K$_{3}$MoO$_{3}$F$_{3}$ [R3], substitutional Ta impurity at the Mo site, doped with 25% tantalum / HSE06 / cell parameter a: 6.272 Å / cell parameter along the c axis: 15.52 Å / average bond length at the dopant site (3 nearest neighbors): 1.860 Å / ΔV$_{atom}$/V$_{atom}$: 0.929 %
Cd$_{3}$Zn$_{2}$Se$_{3}$Te$_{2}$ [Cm] / PET-OMat-S (machine-learned potential) / atomic volume: 30 Å3/atom
Mo₃ReS₄Se₄ [Pmm2, #25] / r2SCAN+D3(BJ) / cell parameter a: 3.213 Å / cell parameter along the b axis: 12.69 Å / cell parameter along the c axis: 5.636 Å
Y$_{2}$GeCl$_{2}$ [P-3m1], sheet, 1L / HSE06+D3 / ⟨d$_{NN}$⟩: 2.823 Å / thickness t measured between outermost atomic centres: 6.340 Å / cell parameter a: 4.062 Å
(11-20) Sr$_{2}$Ag$_{2}$PBi surface [P3m1], t$_{film}$ = 6.9 Å / PBEsol / E$_{surf}$: 0.6 J/m^2
AgSnMnTe$_{3}$ (silver tin manganese telluride), (001) film, approximately 9 Å thick, indexed in the ordered unit cell, with Se on the outermost Te sites / LDA / maximum site-projected spin moment: 4.204 Bohr magnetons
TiTa5Al2C4 [P-3m1], Si substituting for C (next to 3 Ta and 3 Ti), 6.25% Si / r²SCAN / cell parameter a: 3.107 Å / cell parameter along the c axis: 19.09 Å / average bond length at the dopant site (6 nearest neighbors): 2.333 Å / ΔV$_{atom}$/V$_{atom}$: 1.884 %
Ti4TaAl5 [P4/mmm], Pb substituting for Al (site 2 of 3), 1 in 20 / r2SCAN-L (remark: doubtful: it includes the strain energy of another functional's geometry) / substitution energy: 2.0 eV
hexagonal W$_{2}$N$_{3}$ / LDA (VWN) / electronic DOS in a window of about ±0.4 eV centered on the Fermi energy: 0.406 states/eV per atom
Sc$_{2}$HfPd$_{3}$Ge$_{3}$ (scandium hafnium palladium germanide) [Amm2], (010) surface, t$_{film}$ = 17.4 Å / r2SCAN+D3(BJ) / E$_{surf}$: 2.1 J/m^2
ZrBr$_{2}$I$_{2}$ [P-1], neutral vacant Br site, 30-atom supercell, referenced to the pure elements / r2SCAN+D3(BJ) / formation energy E$_{f}$: 2.9 eV
Bi$_{2}$SSeI$_{2}$ [Pm], sheet, N = 3 layers / HSE06+D3 / calculated band gap: 1.9 eV
TaGeSb, (100) film, approximately 7 Å thick, indexed in the ordered unit cell, with Zr on the outermost Ta sites / PBEsol / WF: 3.9 eV
Mg2Cd4SeTe5 [P3m1] / DD-r2SCANH / calculated width of the largest electronic gap close to E$_{F}$: 1.880 eV / calculated ε(lowest unoccupied) − ε(highest occupied): 1.880 eV
TaMoO$_{4}$ (tantalum molybdenum oxide) [Cmmm], (100) surface, t$_{film}$ = 3.5 Å / HISS (remark: doubtful) / WF: 6.0 eV
LaRh3Ga2 [P6/mmm], neutral Ga vacancy, 36-atom cell / BEEF-vdW / electronic DOS in a window of about ±0.4 eV centered on the Fermi energy: 0.526 states/eV per atom
Y$_{2}$Mn$_{3}$FeSi$_{4}$ (yttrium manganese iron silicide) [P-4m2] / N12 / electronic DOS in a window of about ±0.4 eV centered on the Fermi energy: 0.670 states/eV per atom / degree of spin polarisation around E$_{F}$: -12.07 % / maximum site-projected spin moment: 2.007 Bohr magnetons
AgSO$_{4}$ [P-1], substitutional P impurity at the S site, substituted fraction x = 1/6 / PBEsol / substitution energy: -1.8 eV
ZrSnO$_{4}$ (zirconium tin oxide) [C2/c], (001) surface, t$_{film}$ = 5.7 Å / HSE06 / E$_{surf}$: 1.5 J/m^2
Ti2Pt2S3Se5 [Pm], neutral S vacancy (site 1 of 3), 24-atom cell, from the pure elements / r2SCAN+D3(BJ)-ATM+SOC (remark: doubtful: it includes the strain energy of another functional's geometry) / formation energy E$_{f}$: 3.3 eV
Au$_{3}$Ag$_{2}$ intermetallic [P4/m], neutral native Ag interstitial, Au-rich limit, 30-atom supercell / PET-OMAD-S (machine-learned potential) / formation energy E$_{f}$: 3.9 eV
Ta$_{3}$Nb$_{2}$VC$_{6}$ (tantalum niobium vanadium carbide) [C2/m], (010) surface, t$_{film}$ = 4.7 Å / r2SCAN+SOC (remark: doubtful: it includes the strain energy of another functional's geometry) / E$_{surf}$: 3.5 J/m^2
Lu$_{2}$BiO$_{2}$ (lutetium bismuth oxide), (101) film, approximately 7 Å thick, indexed in the ordered unit cell, with La on the outermost Lu sites / HSE06 (remark: doubtful) / WF: 1.8 eV
Ag$_{4}$CuIn intermetallic [P3m1], neutral vacant In site, 24-site supercell / HSE12s / electronic DOS in a window of about ±0.4 eV centered on the Fermi energy: 0.263 states/eV per atom